At the r2SCAN level, a Co_Pd× center (next to 5 Co, 3 Ni and 5 Pd) in Co₃Pd₂Ni₅ (Cm) (30-atom supercell) shows a mean outward shift of the defect site's first shell of neighbours of -0.041 Å and a largest shift of a host atom of 0.090 Å.